With ωB97X-D3(BJ), we obtain for gaseous ZrCl(OH)2⁺ (singlet, cation of: chlorodihydroxozirconium) a Zr–Cl distance of 2.286 angstrom, a Zr–O interatomic distance (central atom to ligand) of 1.858 angstrom, a bond angle ∠(Cl–Zr–O) of 112 ° and an angle O-Zr-O of 113 °.
With PBE0-D3(BJ), we obtain for gaseous ZrCl3(NCO) a Zr-Cl internuclear separation (center-ligand) of 2.323 angstrom, a Zr-N internuclear separation (center-ligand) of 2.001 angstrom, an IAO atomic charge at the Zr centre of 1.36 e and a Bader charge of the central Zr atom of 2.44 e.
With ωB97X-D3(BJ), we obtain for gaseous ZrClBr2⁻ (triplet, anion of: dibromochlorozirconium) (remark: a ground state's spin is unsure) a Zr–Cl distance of 2.422 angstrom, a Zr–Br interatomic distance (central atom to ligand) of 2.603 angstrom, an angle Br-Zr-Br of 108 °, a min ∠Br-Zr-Cl of 125 ° and a ∠(Br–Zr–Cl)_max of 126 °.
Calculations on gaseous ZrCl3(OtBu)⁺ (doublet, cation of: (tert-butoxo)trichlorozirconium) with ωB97X-D3(BJ) yield a Zr–Cl interatomic distance (central atom to ligand) of 2.296 angstrom, a Zr–O distance of 2.016 angstrom, a smallest Cl–Zr–Cl bond angle of 112 °, a largest chlorine–zirconium–chlorine bond angle of 113 °, a min ∠Cl-Zr-O of 102 ° and a ∠(Cl–Zr–O)_max of 108 °.
With ωB97X-D3(BJ), we obtain for gaseous ZrCl(NMe2)2⁻ (singlet, anion of: chlorobis(dimethylamido)zirconium) a Zr–Cl distance of 2.429 angstrom, a Zr–N interatomic distance (central atom to ligand) of 2.064 angstrom, a min ∠Cl-Zr-N of 121 °, a ∠(Cl–Zr–N)_max of 127 ° and an angle N-Zr-N of 111 °.
With ωB97X-D3(BJ), we obtain for gaseous ZrCl(OMe)⁻ (doublet, anion of: chloro(methoxo)zirconium) a Zr–Cl distance of 2.455 angstrom, a Zr–O distance of 1.949 angstrom and a bond angle ∠(Cl–Zr–O) of 179 °.
With ωB97X-D3(BJ), we obtain for the metathesis reaction ZrCl$_{4}$ + SiH$_{2}$Cl$_{2}$ → ZrHCl$_{3}$ + SiHCl$_{3}$ in the gas phase an internuclear separation of the reacting Zr–Cl bond in the first reactant of 2.31 angstrom, a Mayer bond order of the first reactant's reacting zirconium–chlorine bond of 1.12, a q(Zr) (Hirshfeld, reactant 1) of 0.63 e, a Si–H bond length (reacting bond, second reactant) of 1.47 angstrom, a BO_Mayer(Si–H) of the reacting bond in reactant 2 of 0.94 and a Hirshfeld partial charge on the Si atom of the second reactant of 0.35 e.
Calculations on gaseous ZrCl(OH)2⁻ (singlet, anion of: chlorodihydroxozirconium) with ωB97X-D3(BJ) yield a Zr–Cl distance of 2.433 angstrom, a Zr–O interatomic distance (central atom to ligand) of 1.986 angstrom, a bond angle ∠(Cl–Zr–O) of 121 ° and an angle O-Zr-O of 117 °.